First-principles data

r2SCAN, of the electrons alone, at long wavelengths gives orthorhombic KNa2PO4 in Pna21, no. 33 a Δn of 0.009 and a refractive index n of 1.513.

r2SCANh, of the electrons alone, at long wavelengths predicts that rhombohedral LiGaTi2O6 in R3, no. 146 has a Δn of 0.106 and a refractive index n of 2.197.

r2SCAN, of the electrons alone, at long wavelengths gives triclinic Li4Al2Ti5Nb4O25 in P1, no. 1 a Δn of 0.078 and a refractive index n of 2.185.

r2SCAN, of the electrons alone, at long wavelengths predicts that orthorhombic MgAl3GeN5 in C2221, no. 20 has a Δn of 0.038 and a refractive index n of 2.111.

r2SCAN, of the electrons alone, at long wavelengths gives monoclinic Na2Zn2SiS5 in P21, no. 4 a Δn of 0.037 and a refractive index n of 2.087.

HSE06, of the electrons alone, at long wavelengths gives monoclinic ScAl7N8 in Cm, no. 8 a Δn of 0.038 and a refractive index n of 2.094.

HSE06, of the electrons alone, at long wavelengths gives monoclinic SrLaZrTaO4N2 in Pc, no. 7 a Δn of 0.100 and a refractive index n of 2.366.

r2SCAN+U, of the electrons alone, at long wavelengths gives monoclinic AgVO3 in Pm, no. 6 a Δn of 0.200 and a refractive index n of 2.377.

r2SCAN, of the electrons alone, at long wavelengths predicts that triclinic CaMg5Ta2O2N6 in P1, no. 1 has a Δn of 0.374 and a refractive index n of 2.491.

PBE0, of the electrons alone, at long wavelengths gives tetragonal BaSr7Ga4Nb4O24 in P-4, no. 81 a Δn of 0.005 and a refractive index n of 2.043.

HSEsol, of the electrons alone, at long wavelengths gives LuMgAuS3 in R3m a Δn of 0.172 and a refractive index n of 2.200.

r2SCAN, of the electrons alone, at long wavelengths gives orthorhombic InSi2P in Pca21, no. 29 a Δn of 0.123 and a refractive index n of 3.353.